Calculated properties

(SOF3)(BF4) (space group No. 160), (10-11) slab by r2SCAN+rVV10 => surface energy 0.3 J/m2
InSbS3 (space group No. 62), (001) slab by r2SCAN+rVV10 => surface energy 0.2 J/m2
TlNbSe3 (space group No. 14), (10-1) slab by r2SCAN+rVV10 => surface energy 0.4 J/m2
HfAs2S2 (space group No. 166), (0001) slab by r2SCAN+rVV10 => surface energy 0.2 J/m2
Rh2PdIn3Ge4 (space group No. 139), (110) slab by r2SCAN meta-GGA => surface energy 1.0 J/m2
cubic cadmium peroxide (space group No. 205), (100) slab by r2SCAN meta-GGA => surface energy 0.7 J/m2
Pd7Zn3 (space group P4/mmm), (001) surface by DFT-LDA => surface energy 2.0 J/m2
KF (space group P63/mmc), (20-23) surface by r2SCAN meta-GGA => surface energy 0.4 J/m2